Calculated properties

Within GGA-PBEsol, intermetallic HfZrMoPt (P4mm) is found to have a lowest q = 0 optical phonon frequency ν_opt (minus sign if imaginary) of 91.77 1/cm, a phonon resistivity ρph perpendicular to c at T = 300 K of 17.85 μΩ·cm, a phonon resistivity ρph parallel to c at T = 300 K of 22.68 μΩ·cm, a λ of 0.391 and an electronic mean free path ℓ at 300 K of 7.507 nm.
Within MACE-MPA-0 (machine-learned potential), intermetallic MnCo3 (Pm-3m) is found to have a lowest q = 0 optical phonon frequency ν_opt (minus sign if imaginary) of 150.7 1/cm.
Cd2Zn3S2Se3 (Imm2) (+1% isotropic strain within the (001) plane) was studied in GGA-PBEsol, where its lowest q = 0 optical phonon frequency ν_opt (minus sign if imaginary) equals 35.49 1/cm.
Within GGA-PBEsol, palladium germanide (Pd3Ge) (Pm-3m) (at the lattice parameters of Pd3Sn) is found to have a lowest q = 0 optical phonon frequency ν_opt (minus sign if imaginary) of -26.46 1/cm.
Within HSEsol, SrRhGeSi2 (I4mm) is found to have a lowest q = 0 optical phonon frequency ν_opt (minus sign if imaginary) of 122.8 1/cm.
francium scandium indium iodide (Fr2ScInI6) (Fm-3m) (at the lattice parameters of Fr2YInI6) was studied in SOGGA11, where its lowest q = 0 optical phonon frequency ν_opt (minus sign if imaginary) equals -59.08 1/cm, its average high-frequency dielectric constant equals 2.909, its zero-frequency electronic refractive index (directional average) equals 1.706 and its optical anisotropy Δn (ne − no) equals 0.000.
Al3P2As (P-4m2) (at p = 3 GPa) was studied in r²SCAN, where its lowest q = 0 optical phonon frequency ν_opt (minus sign if imaginary) equals 81.38 1/cm, its average lattice thermal conductivity at 300 K equals 49.78 W/(m K), its in-plane (⊥ c) lattice thermal conductivity at 300 K equals 58.60 W/(m K), its κL,c(300 K) equals 32.14 W/(m K) and its direction-averaged lattice contribution to the thermal conductivity at 300 K with every element isotopically pure equals 49.78 W/(m K).
Within r²SCAN, rhenium silver fluoride (ReAgF6) (R-3) is found to have a lowest q = 0 optical phonon frequency ν_opt (minus sign if imaginary) of -140.8 1/cm.
Within PET-MAD-S 1.6 (machine-learned potential), FrNS3 (R3m) is found to have a lowest q = 0 optical phonon frequency ν_opt (minus sign if imaginary) of 72.97 1/cm.
Ga7NP6 (I-4m2) was studied in GGA-PBEsol, where its lowest q = 0 optical phonon frequency ν_opt (minus sign if imaginary) equals 60.50 1/cm.
CeMg2Si2-type BaPd2As2 was studied in PET-MAD-S 1.6 (machine-learned potential), where its lowest q = 0 optical phonon frequency ν_opt (minus sign if imaginary) equals 82.03 1/cm.
intermetallic TiVGaAl (Pmmm) was studied in HISS, where its lowest q = 0 optical phonon frequency ν_opt (minus sign if imaginary) equals 190.1 1/cm.
Within r²SCAN, PtAg3 (Pm-3m) (+2% uniaxial strain along [001]) is found to have a lowest q = 0 optical phonon frequency ν_opt (minus sign if imaginary) of 106.5 1/cm.
wurtzite GaN (P63mc) (+3% biaxial strain in the (10-10) plane) was studied in PET-MAD-S 1.6 (machine-learned potential), where its lowest q = 0 optical phonon frequency ν_opt (minus sign if imaginary) equals 140.5 1/cm.
GaAl2BN4 (I-42m) (at p = 9 GPa) was studied in GGA-PBEsol, where its lowest q = 0 optical phonon frequency ν_opt (minus sign if imaginary) equals 266.9 1/cm, its average high-frequency dielectric constant equals 5.136, its average lattice thermal conductivity at 300 K equals 92.99 W/(m K), its in-plane (⊥ c) lattice thermal conductivity at 300 K equals 98.56 W/(m K), its direction-averaged lattice contribution to the thermal conductivity at 300 K with every element isotopically pure equals 97.62 W/(m K) and its zero-frequency electronic refractive index (directional average) equals 2.266.
intermetallic AlNb4 (C2/m) was studied in GGA-PBEsol, where its lowest q = 0 optical phonon frequency ν_opt (minus sign if imaginary) equals 107.1 1/cm.
Within GGA-PBEsol, cesium barium cadmium selenide (Cs2BaCd2Se4) (C2/m) ([100] axis strained by +3.6%, remaining dimensions unchanged) is found to have a lowest q = 0 optical phonon frequency ν_opt (minus sign if imaginary) of 32.36 1/cm, an average high-frequency dielectric constant of 5.099 and a zero-frequency electronic refractive index (directional average) of 2.258.
rubidium zinc tin telluride (Rb2ZnSnTe4) (I-42m) was studied in PET-OMAD-S (machine-learned potential), where its lowest q = 0 optical phonon frequency ν_opt (minus sign if imaginary) equals 35.48 1/cm.
GeSi4C (Imm2) was studied in GGA-PBEsol, where its lowest q = 0 optical phonon frequency ν_opt (minus sign if imaginary) equals 100.7 1/cm.
intermetallic CoPdAg2In (P3m1) (+0.8% isotropic strain within the (0001) plane) was studied in MACE-MPA-0 (machine-learned potential), where its lowest q = 0 optical phonon frequency ν_opt (minus sign if imaginary) equals 67.64 1/cm.
Within r²SCAN, Cu3Au-type VIr3 is found to have a lowest q = 0 optical phonon frequency ν_opt (minus sign if imaginary) of 119.3 1/cm.
Within SevenNet-0 (machine-learned potential), intermetallic WAgNi4 (F-43m) is found to have a lowest q = 0 optical phonon frequency ν_opt (minus sign if imaginary) of 46.33 1/cm.
Sn3As2SeS5 (P1) was studied in GGA-PBEsol, where its lowest q = 0 optical phonon frequency ν_opt (minus sign if imaginary) equals 37.02 1/cm.
Within GGA-PBEsol, strontium zinc arsenide (Sr2ZnAs2) (P3m1) is found to have a lowest q = 0 optical phonon frequency ν_opt (minus sign if imaginary) of 53.26 1/cm.